DFT results

r2SCAN meta-GGA gives PdNiSi2 (Pmm2) a density of states within about 0.2 eV of the Fermi level of 0.268 states/eV per atom and a mean Fermi velocity of 6.430 10⁵ m/s.
DFT (PBEsol) gives the (110) surface plane of Mo (4.5-Å-thick slab) a density of states within about 0.2 eV of the Fermi level of 1.056 states/eV per atom.
DFT-LDA predicts that hexagonal TiMoS2Se2 (P-6m2) has a density of states within about 0.4 eV of the Fermi level of 0.398 states/eV per atom.
DFT (PBEsol) gives Mg6AsP3 (R-3m) a bulk modulus of 58 GPa.